1. Au3V2N in P-3m1: DFT (PBEsol) shear modulus 62 GPa, Young's modulus 169 GPa
2. Rb2BrCl5 in P21/m: DFT (r2SCAN) density 2.85 g/cm³, energy above competing phases -2 meV/atom, cohesive energy 2.39 eV/atom
3. (3 1 1) Al2CuS4 surface in Fd-3m: DFT (r2SCAN) surface energy 0.43 J/m²
4. rock-salt AlN: DFT (r2SCAN) density 4.14 g/cm³, energy above competing phases 169 meV/atom, cohesive energy 5.65 eV/atom [experiment: AlN (P63mc): cohesive energy 5.76 eV per atom (heats of formation); AlN (phase not stated): density 3.26 g/cm³ (298 K, hexagonal)]
5. ZrCu in Pm-3m: DFT (r2SCAN) formation energy -0.12 eV per atom
6. Ir2PtSrO6 in Cmmm: DFT (r2SCAN) volume 12.2 Å³ per atom
7. SnK2Si3As6 in C2/c: DFT (r2SCAN) cohesive energy 3.36 eV/atom
8. BiNd2O2 in I4/mmm, neutral Va_Bi defect, Bi-rich: r²SCAN+rVV10 formation energy 1.30 eV
9. GaLiAs4 in P21/c: r²SCAN+rVV10 shear modulus 19 GPa, Young's modulus 50 GPa
10. HfP2O7 in P-1: DFT (r2SCAN) shear modulus 51 GPa, Young's modulus 112 GPa
11. Ba2BiIrO6 in C2/m: DFT (r2SCAN) highest vibration at Γ, without the longitudinal shift 696 cm⁻¹
12. MnRuSn in P4/nmm, (001) surface: DFT (r2SCAN) surface energy 0.54 J/m²